Formula, System, Method, Remark, Result
a-InGaZnO (In:Ga:Zn = 1:3:2), "Ga atom (bonded to 4 O; 2.45 Å from the defect) at interstitial H (charge -1; as H on metal; nearest metals Ga at 1.6 Å, Ga at 2.5 Å, Zn at 2.8 Å, Zn at 2.9 Å and Zn at 3.4 Å)", LAK on r2SCAN geometries, such values missed their lab check; a learned potential made the glass; usually not the lowest form at this charge; includes a lasting rearrangement of the glass, NQCC C_Q for Ga-71 13.7 MHz
F⁻ production by DEA to gas-phase IrF₂Cl with IrFCl as the neutral fragment, -, B2GP-PLYP-D3(BJ)//ωB97X-D3(BJ), not checked against measurements, reaction threshold energy from thermochemistry at 0 K -0.08 eV
clean Ru(0001), "full inhibitor layer of 3-hexyne (bound by hexyne → C6H9* + ½ H2), 1.57 nm² slab cell, inhibitor loading 3.2 molecules/nm²", r2SCAN+rVV10, -, "largest opening diameter after removal of the most weakly bound molecule 1.8 angstrom; vdW surface coverage fraction 0.94; largest pinhole diameter 0.9 angstrom; average layer height above the surface, taken at the molecules' uppermost atoms 4.8 angstrom"
Ir4 adsorbed on CH₃-terminated α-cristobalite SiO₂(101) (4.9 Si-CH₃/nm²), -, r2SCAN+rVV10, "this method missed its lab check; reactions weren't searched for, so a lower one may exist", energy of the configuration with broken surface bonds relative to the lowest-energy intact one -1.92 eV
β-Si3N4(0001) with 6.0 NH2 and 6.0 NH per nm², "etch step (*N)2(*NH)Ge(NH2) + HF(g) → (*N)2(*NH)GeF + NH3(g) (HF replacing NH2; Ge in place of the reacting Si atom), 1.50 nm² cell", r2SCAN+rVV10, -, zero-point energy correction to the adsorption energy prior to reaction 0.07 eV; ZPE contribution to the overall reaction energy (reactants and products both separated) 0.03 eV
cyclo[C(CH)CHCHCHCHCH]* + * → cyclo[C(C)CHCHCHCHCH]* + H* over Mo(110), -, harmonic transition-state theory on optB88-vdW//rev-vdW-DF2, the same calculation in rev-vdW-DF2 missed its lab check on barriers, log10(kf/s⁻¹) at 200 °C 7.6; log10(kf/s⁻¹) at 300 °C 8.6; log10(kf/s⁻¹) at 400 °C 9.3; log10 of the backward rate constant in site⁻¹ s⁻¹ at 300 °C and unit coverages 5.7
one Ne atom on free-standing graphene with a ten-atom hole (two fused rings) whose 8 rim atoms each carry one H, -, transition-state theory on r2SCAN+rVV10, "not checked against measurements; rough, by a factor of ten or more; no tunnelling", "log10 of the crossing frequency in s⁻¹ through a single pore from the gas at 1 bar, 25 °C 6.5; log10 A (through-sheet barrier-crossing prefactor A in s⁻¹ per opening, from gas at 1 bar, 25 °C) 7.1; log10 of the crossing frequency in s⁻¹ through a single pore from the gas at 1 bar, 400 °C 7.0; log10 A (through-sheet barrier-crossing prefactor A in s⁻¹ per opening, from gas at 1 bar, 400 °C) 7.3"
a-InGaZnO (In:Ga:Zn = 3:1:1), "O atom (bonded to 2 In and 1 Zn at 1.92 to 2.17 Å), melt-quench model no. 1, without defects", LAK on r2SCAN geometries, "such values missed their lab check; a learned potential made the glass; the sign means little, as η is near 1", ¹⁷O quadrupolar coupling constant C_Q -2.45 MHz